First-principles data

A neutral Rb interstitial in Rb2PdCl3I (space group Amm2) (28-atom cell) was studied in hybrid DFT (HSE06) (remark: doubtful), where its computed widest gap near the Fermi level equals 2.102 eV.
In experiments on InP (F-43m), the formation enthalpy is -88.7 kJ/mol, or -0.46 eV/atom (298 K). ZB InP was studied in DFT (r2SCAN), where its formation energy equals -0.4 eV per atom.
A vanadium-for-Si substitution in CdI2-type SiS₂ (space group #164) (on 1 of 9 sublattice sites) was studied in PBEsol+SOC, where its net spin moment of the cell equals 0.999 μB, its largest spin moment on one atom equals 0.943 μB and its largest orbital moment on one atom, in size equals 0.066 μB.
ScAgSe₂ (001) (space group #19) (6.5 Å slab) was studied in hybrid DFT (HSE06), where its computed band gap equals 2.8 eV.
Within HSE12s, Pd₆Au₅Ag (space group #10) is found to have a computed band gap of 0.0 eV.
Within PET-MAD-S 1.6 (machine-learned potential), Zr3V3C (space group Fd-3m) is found to have a formation energy of -0.2 eV per atom.
A two-dimensional crystal of YSI (space group #59) (1L) was studied in HSE06+D3 (remark: doubtful), where its electron effective mass equals 0.54 electron masses.
The neutral Kr interstitial in KNiRhCl₆ (space group #149) (27 atoms per supercell) was studied in DFT (r2SCAN), where its largest shift of a host atom equals 0.571 Å.